DFT results

1. Au3CoSn3 in R-3: r²SCAN density of states within about 0.4 eV of the Fermi level 0.425 states/eV per atom, spin polarisation near the Fermi level -16.91 %, largest spin moment on one atom 1.653 μB
2. MgCo3V4O12 in Im-3: GGA-PBEsol (remark: doubtful) density of states within about 0.4 eV of the Fermi level 0.826 states/eV per atom, spin polarisation near the Fermi level -25.23 %
3. Re4Fe7RhSi4 in P-43m: DFT-LDA density of states within about 0.4 eV of the Fermi level 0.933 states/eV per atom, spin polarisation near the Fermi level 37.26 %, largest spin moment on one atom 1.332 μB
4. CuWS4 in P2/c: optB88-vdW density of states within about 0.4 eV of the Fermi level 0.497 states/eV per atom